Computed values

Hf0.5Zr0.5O2 in the tetragonal P42/nmc phase with 6.25% titanium substitution on the cation sublattice, on a (111) polar-phase template at 0% epitaxial strain, in its own energetically favored orientation, one Hf15Zr15Ti2O64 quasirandom configuration by r2SCAN+rVV10 => volume per cation 33.39 Å³, σ∥ (mean in-plane stress, tensile positive) 0.3 GPa
Pca21 Al:HfO2 (6.25% Al on the cation sublattice, 1.56% compensating V_O on the O sublattice, dopants filling adjacent (001) cation planes in sequence), Hf30Al2O63 cell at zero stress, most favorable ferroelectric switching path found without constraints in 32 formula units by r2SCAN+rVV10 => volume per cation site at the transition state 33.01 Å³, calculated band-gap energy (at the transition state) 4.72 eV